crystal; space group; method; result
Bi2Sr6ON; #225; r2SCAN+rVV10; "mean Bader charge (Sr) 1.32 e; mean Bader charge (Bi) -2.16 e; mean Bader charge (O) -1.56 e; mean Bader charge (N) -2.02 e"
AlTi2HfN; #63; DFT (r2SCAN); "mean Bader charge (Hf) 0.98 e; mean Bader charge (Ti) 1.18 e; mean Bader charge (Al) -1.38 e; mean Bader charge (N) -1.95 e"
ZrPu3Ca4N8; #166; DFT (r2SCAN); "mean Bader charge (Ca) 1.45 e; mean Bader charge (Pu) 1.98 e; mean Bader charge (Zr) 2.28 e; mean Bader charge (N) -1.75 e"
ZnGa2Al; P4/mmm; DFT (r2SCAN); "mean Bader charge (Zn) -0.06 e; mean Bader charge (Ga) -0.34 e; mean Bader charge (Al) 0.74 e"
TlBS2; #166; DFT (r2SCAN); "mean Bader charge (Tl) 0.62 e; mean Bader charge (B) 1.63 e; mean Bader charge (S) -1.13 e"
Au3PdSr2Sb4; #115; r2SCAN+rVV10; "mean Bader charge (Sr) 1.46 e; mean Bader charge (Pd) -0.53 e; mean Bader charge (Au) -0.84 e; mean Bader charge (Sb) 0.03 e"
ZnCaBaF6; #74; DFT (r2SCAN); "mean Bader charge (Ba) 1.75 e; mean Bader charge (Ca) 1.70 e; mean Bader charge (Zn) 1.50 e; mean Bader charge (F) -0.82 e"
Nb2Fe3Si; P63/mmc; DFT (r2SCAN); "mean Bader charge (Nb) 0.91 e; mean Bader charge (Fe) -0.36 e; mean Bader charge (Si) -0.74 e"